Formula	Case	Functional	Remark	Surface stress along the cell's 4.75 Å edge (positive if tensile) [N/m]	Surface stress perpendicular to the cell's 4.75 Å edge (positive if tensile) [N/m]	Magnitude of the shear surface stress along the cell's 4.75 Å edge [N/m]
substrate-free alpha-Al2O3 film (R-3c corundum) with (01-12) orientation and 8 layers of cations	indexed on a 4.8 × 4.8 × 13.0 Å cell, with 2 HF taken up on each face per 24 Å² cell	r²SCAN+rVV10	not checked against measurements	0.68	-0.37	0.00